BiCuO3 in R3c / r²SCAN / density 9.09 g/cm³ / energy above the lowest-energy combination of other phases 64 meV/atom / cohesion energy 3.86 eV atom⁻¹
Rb2CuRhBr6 in Fm-3m / r2SCAN+rVV10 / density 5.04 g/cm³ / energy above the lowest-energy combination of other phases 33 meV/atom / cohesion energy 3.13 eV atom⁻¹
CaPtGe in I4_1md / r²SCAN / density 7.77 g/cm³ / cohesion energy 4.85 eV atom⁻¹ / D(E_F) 0.424 per eV per atom
GaAl2 in R-3m / r²SCAN / density 4.13 g/cm³ / energy above the lowest-energy combination of other phases 32 meV/atom / D(E_F) 0.40 per eV per atom
SmPtSn in Pnma / r²SCAN / density 11.35 g/cm³ / energy above the lowest-energy combination of other phases 8 meV/atom / D(E_F) 0.48 per eV per atom
Nb6Cu4Ga3 in C2/m / r²SCAN / density 8.70 g/cm³ / energy above the lowest-energy combination of other phases 14 meV/atom / cohesion energy 5.07 eV atom⁻¹ / D(E_F) 0.55 per eV per atom
scheelite-type AgTcO4 in I4_1/a / r²SCAN / density 5.52 g/cm³ / energy above the lowest-energy combination of other phases -154 meV/atom / cohesion energy 4.64 eV atom⁻¹
CaCuHg2In2 in Pmma / r²SCAN / density 9.03 g/cm³ / energy above the lowest-energy combination of other phases 85 meV/atom / cohesion energy 2.18 eV atom⁻¹ / D(E_F) 0.30 per eV per atom
YTc2Si2 in I4/mmm / r²SCAN / density 6.64 g/cm³ / energy above the lowest-energy combination of other phases 54 meV/atom / cohesion energy 5.85 eV atom⁻¹ / D(E_F) 0.88 per eV per atom
LiPt2 in Fd-3m / PBEsol / density 13.31 g/cm³ / D(E_F) 0.36 per eV per atom
La3RhIn5 in P-62m / PBEsol / density 7.83 g/cm³ / D(E_F) 0.59 per eV per atom
SrSmO(BO3) in R32 / r²SCAN / density 5.32 g/cm³
ScGeTe3 in R-3 / optB86b-vdW / density 5.42 g/cm³
ZrO(OH)2·6H2O in Pm, no spin / r2SCAN+rVV10 / density 2.00 g/cm³ / cohesion energy 4.04 eV atom⁻¹
BiI2Cl in Imm2 / r²SCAN / density 4.96 g/cm³ / energy above the lowest-energy combination of other phases 30 meV/atom / cohesion energy 2.23 eV atom⁻¹
NaCdP in P4/nmm / r2SCAN+rVV10 / density 4.24 g/cm³ / energy above the lowest-energy combination of other phases 42 meV/atom / cohesion energy 2.41 eV atom⁻¹
BaZr(BO3)2 in R-3 / r²SCAN / density 4.37 g/cm³ / energy above the lowest-energy combination of other phases -29 meV/atom / cohesion energy 6.89 eV atom⁻¹
RbNa2Bi in Pmmn / r2SCAN+rVV10 / density 3.80 g/cm³ / cohesion energy 1.90 eV atom⁻¹
Ba3SrNb2O9 in P6_3/mmc / r2SCAN+rVV10 / density 5.60 g/cm³ / energy above the lowest-energy combination of other phases 14 meV/atom / cohesion energy 6.41 eV atom⁻¹
Lu2(O2)F4 in P-1 / r²SCAN / density 6.99 g/cm³ / energy above the lowest-energy combination of other phases 196 meV/atom / cohesion energy 5.80 eV atom⁻¹
Li3IrH4 in Cmcm / r²SCAN / density 4.89 g/cm³ / energy above the lowest-energy combination of other phases 10 meV/atom / cohesion energy 3.13 eV atom⁻¹
AuNbS2 in P6_3/mmc / PBEsol / density 8.13 g/cm³ / D(E_F) 0.11 per eV per atom
PbHB2O4F in P1 / r2SCAN+rVV10 / density 5.98 g/cm³ / energy above the lowest-energy combination of other phases 37 meV/atom / cohesion energy 5.60 eV atom⁻¹
Ba5Sb2Te5F6 in P4mm / rev-vdW-DF2 / density 5.61 g/cm³ / energy above the lowest-energy combination of other phases 29 meV/atom
SnGeF4 in C2 / rev-vdW-DF2 / density 4.37 g/cm³
CsYHgSe3 in Cmcm / r2SCAN+rVV10 / density 5.90 g/cm³ / energy above the lowest-energy combination of other phases -11 meV/atom / cohesion energy 3.78 eV atom⁻¹ [measured: density = 5.954 g/cm³ (orthorhombic, calculated from X-ray cell)]
GaTeBr in Pnnm / r2SCAN+D4 / density 4.90 g/cm³ / energy above the lowest-energy combination of other phases -48 meV/atom [measured: GaTeBr (phase not stated): density = 4.83 g/cm³]
beta-Ga2Se3 in Cc / r²SCAN / density 4.95 g/cm³ / energy above the lowest-energy combination of other phases -21 meV/atom / cohesion energy 3.36 eV atom⁻¹ [measured: Ga2Se3 (phase not stated): cohesive energy = 3.37 eV per atom (heats of formation)]
SiO2 in Pna2_1 / r²SCAN / density 1.94 g/cm³ / energy above the lowest-energy combination of other phases 16 meV/atom / cohesion energy 6.46 eV atom⁻¹ [measured: SiO2 (amorphous, fused quartz): density = 2200 kg/m³ (298 K); SiO2 (α-quartz, P3121): cohesive energy = 6.3861 eV per atom (0 K)]
LiZn2BO4 in Pmc2_1 / r²SCAN / density 4.65 g/cm³ / energy above the lowest-energy combination of other phases 23 meV/atom / cohesion energy 4.84 eV atom⁻¹
Ba4Sb2O in Cmcm / r²SCAN / density 5.25 g/cm³ / energy above the lowest-energy combination of other phases -56 meV/atom / cohesion energy 4.08 eV atom⁻¹
Tl2MgF4 in I4/mmm / r²SCAN / density 7.40 g/cm³ / energy above the lowest-energy combination of other phases -6 meV/atom / cohesion energy 4.08 eV atom⁻¹